Computed values

Within PET-OMAD-S (machine-learned potential), Pb3S2Se2Sn [Pmmm] (-3% uniaxial strain along [100]) is found to have a strain-induced change in total energy of 3.036 meV per atom and a uniaxial stress (+ tensile, − compressive) of -1.226 GPa.
C3Hf2N3Ti4 [Cm] was studied in r²SCAN, where its formation energy per atom equals -1.52 eV atom⁻¹.
Within PBE, AlWMo2 [P2/m] (-0.8% biaxial strain in the (100) plane) is found to have an electronic DOS in a window of about ±0.2 eV centered on the Fermi energy of 0.700 states/eV per atom and a Fermi velocity averaged over the Fermi surface of 4.076 10⁵ m/s.
Within PET-OMat-S (machine-learned potential), AlGaN2 [P3m1] (+1% biaxial strain in the (0001) plane) is found to have a volume per atom of 11.4 Å³/atom.
Within PBEsol, Al4AsSb3 [I-42m] is found to have a stiffness matrix element C13 of 43.61 GPa, a stiffness matrix element C33 of 85.85 GPa, a stiffness matrix element C44 of 39.57 GPa, a Poisson's ratio (Hill) of 0.273, an empirically estimated Vickers hardness of 4.659 GPa and a longitudinal acoustic velocity (polycrystalline average) of 4.897 km/s.
CoFe2Zn [P4/mmm] was studied in PBE, where its electronic DOS in a window of about ±0.2 eV centered on the Fermi energy equals 0.555 states/eV per atom, its Fermi velocity averaged over the Fermi surface equals 3.490 10⁵ m/s, its spin polarization around the Fermi energy equals -57.69 %, its VRH shear modulus G equals 69.05 GPa, its E_Hill equals 182.0 GPa and its stiffness matrix element C11 equals 201.6 GPa.
Within GW (G0W0@PBEsol), SnGeSe2 [Pmn21] is found to have a computed Eg of 0.83 eV.
Within SCAN, BaHf2O6Sr [P4/mmm] (+1% uniaxial strain along [001]) is found to have a hole conductivity effective mass (directional harmonic mean) of 1.276 m_0, a strain-induced change in total energy of 1.290 meV per atom and a uniaxial stress (+ tensile, − compressive) of 3.160 GPa.
zinc blende AlP (+2.4% uniaxial strain along [110]) was studied in PET-OMat-S+D3(BJ) (machine-learned potential) (remark: without LO-TO splitting), where its highest optical phonon frequency at Γ equals 440 cm^-1. Experimentally, unstrained AlP (zincblende, F-43m) has a zone-centre TO phonon of 54.5 meV.
Within PBE, O8Ti3W [C2/m] (+1.5% biaxial strain in the (010) plane) is found to have a d_max from Ti to its first coordination shell of 2.061 angstrom and a strain perpendicular to the (010) plane of -1.007 %.
BrCa2Cl5Cs2 [Cmmm] was studied in PET-OMAD-S (machine-learned potential), where its K0 equals 25 GPa.
Within PBE, GeO6Si2 [C2] (+1% uniaxial strain along [100]) is found to have an a-axis length of 8.894 angstrom, a unit cell dimension b of 4.992 angstrom, a lattice constant c of 5.560 angstrom, a ρ_calc of 3.024 g cm⁻³, an avg. NN distance rNN of 1.645 angstrom and a distance from germanium to the closest atom in its first coordination shell of 1.755 angstrom.
4H-SZn (-1.5% biaxial strain in the (0001) plane) was studied in PBE, where its strain-induced change in total energy equals 4.567 meV per atom and its mean in-plane stress σ∥ (positive = tensile) equals -2.280 GPa.
Within PBE, BaBi2Mg2 [P-3m1] (-3% biaxial strain in the (0001) plane) is found to have a strain-induced change in total energy of 14.77 meV per atom and a mean in-plane stress σ∥ (positive = tensile) of -2.303 GPa.
Ga2TeSe [P-6m2] (-1.6% uniaxial strain along [1-100]) was studied in PBE+D3(BJ), where its strain-induced change in total energy equals 1.786 meV per atom and its uniaxial stress (+ tensile, − compressive) equals -1.211 GPa.
Within optB88-vdW, CGeSn2 [P-4m2] is found to have a volume per atom of 23.0 Å³/atom.
Within PBEsol, Ge3Sn [P-3m1] (-1.6% biaxial strain in the (0001) plane) is found to have an a-axis length of 4.095 angstrom, a lattice constant c of 13.76 angstrom, a ρ_calc of 5.596 g cm⁻³, an avg. NN distance rNN of 2.489 angstrom, a distance from tin to the closest atom in its first coordination shell of 2.570 angstrom and a d_max from Sn to its first coordination shell of 2.800 angstrom.
CoF2O3V [Cmcm] was studied in r²SCAN, where its max. atomic spin moment ms equals 3.130 μ_B.
Pb3PtS4 [Cmmm] was studied in SevenNet-0 (machine-learned potential), where its formation energy per atom equals -0.35 eV atom⁻¹.
A sheet of BiSbTe3 was studied in r2SCAN+D3(BJ) (remark: doubtful), where its E_vac − E_VBM equals 5.30 eV.
Within LDA, GeSn [P6_3mc] (+1.6% uniaxial strain along [11-20]) (remark: without LO-TO splitting) is found to have a highest optical phonon frequency at Γ of 236 cm^-1.
Within PBEsol0, a sheet of As6SSe4Te4 is found to have a computed Eg of 1.93 eV.
Within MACE-MPA-0 (machine-learned potential), In2GaAlO4 [P-3m1] is found to have a volume per atom of 13.0 Å³/atom.
Within PBE, hexagonal La2O3 [P-3m1] is found to have an εs of 30.5. As measured, it has a static permittivity of 30 (hexagonal).